Calculated properties

- As4BeMgPbSn in I-4: DFT-HSE06 energy of formation -0.23 eV per atom
- BaCuGa2 in Cmcm: DFT-r2SCAN energy of formation -0.41 eV per atom
- Cd2Hg3S2Se2Te in Pm: DFT-PBEsol energy of formation -0.30 eV per atom
- UPb2 in Cmmm: SevenNet-0 (machine-learned potential) energy of formation 0.18 eV per atom
- SSe2Te2Zn5 in P1: PET-MAD-S 1.6 (machine-learned potential) energy of formation -0.77 eV per atom
- ordered K0.5Na0.5C in Pnma: PET-OMAD-S (machine-learned potential) energy of formation 0.28 eV per atom
- La2PtSe in R-3m: r2SCAN+SOC (remark: doubtful: it includes the strain energy of another functional's geometry) energy of formation -1.71 eV per atom
- Fe2HfO9Sr3 in P-3m1: SCAN+rVV10 (remark: doubtful: it includes the strain energy of another functional's geometry) energy of formation -2.84 eV per atom
- Al5AsBi3InP2 in P1: DFT-PBEsol energy of formation -0.10 eV per atom
- Co3Ag2PdSb6 in R-3: DFT-HSE06 energy of formation -0.04 eV per atom
- Mg6O2S3SeTe2Zn2 in Pmm2: DFT-PBEsol energy of formation -1.16 eV per atom
- Pd2GeSi in P21: DFT (LDA) (remark: doubtful: it includes the strain energy of another functional's geometry) energy of formation -0.42 eV per atom
- Hf4TiVN4 in Cm: DFT-PBEsol energy of formation -1.55 eV per atom
- Hf3TiS4Se4 in Cm: r2SCAN+rVV10 energy of formation -1.63 eV per atom
- Ni2Si4Zr3 in C2/m: r2SCAN-L (remark: doubtful: it includes the strain energy of another functional's geometry) energy of formation -0.79 eV per atom
- VSn2PtS7Te in Cm: DFT-r2SCAN energy of formation -0.50 eV per atom